Computed values

Formula; Symmetry; Theory; Remark; Energy of mixing from Ag2CuGa2 and Au2CuGa2 in the I4mm structure [meV/atom]
AgAuCuGa2; Fmm2; BEEF-vdW; doubtful: it includes the strain energy of another functional's geometry; -11.66